{"compound": "Ag3Mg2SnS6", "space_group": "C2/m", "method": "r²SCAN", "silver 4d density of states at the Fermi energy per eV per silver atom": 0.46, "tin 5s density of states at the Fermi energy per eV per tin atom": 0.016, "tin 5p density of states at the Fermi energy per eV per tin atom": 0.034, "sulfur 3p density of states at the Fermi energy per eV per sulfur atom": 0.70}
{"compound": "HfPtAu", "space_group": "P4/mmm", "method": "r²SCAN", "hafnium 5d density of states at the Fermi energy per eV per hafnium atom": 0.50, "platinum 5d density of states at the Fermi energy per eV per platinum atom": 0.14, "gold 5d density of states at the Fermi energy per eV per gold atom": 0.047}
{"compound": "monoclinic Ba5RhP", "space_group": "P21/m", "method": "r2SCAN+rVV10", "barium 5d density of states at the Fermi energy per eV per barium atom": 0.42, "rhodium 4d density of states at the Fermi energy per eV per rhodium atom": 0.15, "phosphorus 3p density of states at the Fermi energy per eV per phosphorus atom": 0.060}
{"compound": "Rb2BaBi2O7", "space_group": "I4/mmm", "method": "r²SCAN", "barium 5d density of states at the Fermi energy per eV per barium atom": 0.008, "bismuth 6s density of states at the Fermi energy per eV per bismuth atom": 0.013, "bismuth 6p density of states at the Fermi energy per eV per bismuth atom": 0.005, "oxygen 2p density of states at the Fermi energy per eV per oxygen atom": 0.31}
{"compound": "orthorhombic YIrZn2", "space_group": "Pnma", "method": "r²SCAN", "yttrium 4d density of states at the Fermi energy per eV per yttrium atom": 0.70, "iridium 5d density of states at the Fermi energy per eV per iridium atom": 0.38, "zinc 3d density of states at the Fermi energy per eV per zinc atom": 0.014}
{"compound": "monoclinic Y6IrSe5", "space_group": "C2/m", "method": "r²SCAN", "yttrium 4d density of states at the Fermi energy per eV per yttrium atom": 0.88, "iridium 5d density of states at the Fermi energy per eV per iridium atom": 0.19, "selenium 4p density of states at the Fermi energy per eV per selenium atom": 0.083}
{"compound": "Y2Pd2Ag3", "space_group": "C2/m", "method": "r²SCAN", "yttrium 4d density of states at the Fermi energy per eV per yttrium atom": 0.65, "palladium 4d density of states at the Fermi energy per eV per palladium atom": 0.13, "silver 4d density of states at the Fermi energy per eV per silver atom": 0.033}
{"compound": "Sc3Au4Al2", "space_group": "C2/m", "method": "r²SCAN", "scandium 3d density of states at the Fermi energy per eV per scandium atom": 0.73, "gold 5d density of states at the Fermi energy per eV per gold atom": 0.072, "aluminum 3p density of states at the Fermi energy per eV per aluminum atom": 0.38}
{"compound": "Sr2Pt4BiAs3", "space_group": "P-4m2", "method": "r²SCAN", "strontium 4d density of states at the Fermi energy per eV per strontium atom": 0.31, "platinum 5d density of states at the Fermi energy per eV per platinum atom": 0.40, "bismuth 6s density of states at the Fermi energy per eV per bismuth atom": 0.058, "bismuth 6p density of states at the Fermi energy per eV per bismuth atom": 0.38, "arsenic 4s density of states at the Fermi energy per eV per arsenic atom": 0.062, "arsenic 4p density of states at the Fermi energy per eV per arsenic atom": 0.46}
{"compound": "orthorhombic strontium monogermanide", "space_group": "Cmcm", "method": "r²SCAN", "strontium 4d density of states at the Fermi energy per eV per strontium atom": 0.41, "germanium 4s density of states at the Fermi energy per eV per germanium atom": 0.026, "germanium 4p density of states at the Fermi energy per eV per germanium atom": 0.25}
{"compound": "orthorhombic Ba2PdAuAl4", "space_group": "Amm2", "method": "r²SCAN", "barium 5d density of states at the Fermi energy per eV per barium atom": 0.65, "palladium 4d density of states at the Fermi energy per eV per palladium atom": 0.16, "gold 5d density of states at the Fermi energy per eV per gold atom": 0.083, "aluminum 3p density of states at the Fermi energy per eV per aluminum atom": 0.46}
{"compound": "orthorhombic HfTi2P", "space_group": "Cmcm", "method": "r²SCAN", "hafnium 5d density of states at the Fermi energy per eV per hafnium atom": 0.58, "titanium 3d density of states at the Fermi energy per eV per titanium atom": 1.00, "phosphorus 3p density of states at the Fermi energy per eV per phosphorus atom": 0.045}
{"compound": "NbRuRhGe", "space_group": "I-4m2", "method": "r²SCAN", "niobium 4d density of states at the Fermi energy per eV per niobium atom": 0.42, "ruthenium 4d density of states at the Fermi energy per eV per ruthenium atom": 0.25, "rhodium 4d density of states at the Fermi energy per eV per rhodium atom": 0.27, "germanium 4s density of states at the Fermi energy per eV per germanium atom": 0.006, "germanium 4p density of states at the Fermi energy per eV per germanium atom": 0.12}
{"compound": "orthorhombic SnTaV2O8", "space_group": "Cmmm", "method": "r2SCAN+U", "tin 5s density of states at the Fermi energy per eV per tin atom": 0.010, "tin 5p density of states at the Fermi energy per eV per tin atom": 0.019, "tantalum 5d density of states at the Fermi energy per eV per tantalum atom": 0.036, "vanadium 3d density of states at the Fermi energy per eV per vanadium atom": 0.58, "oxygen 2p density of states at the Fermi energy per eV per oxygen atom": 0.041}
{"compound": "TiVRu2", "space_group": "Fm-3m", "method": "r²SCAN", "titanium 3d density of states at the Fermi energy per eV per titanium atom": 0.43, "vanadium 3d density of states at the Fermi energy per eV per vanadium atom": 1.51, "ruthenium 4d density of states at the Fermi energy per eV per ruthenium atom": 0.38}
{"compound": "tetragonal LaRh2SnSb", "space_group": "P4/nmm", "method": "r²SCAN", "antimony 5p density of states at the Fermi energy per eV per antimony atom": 0.36}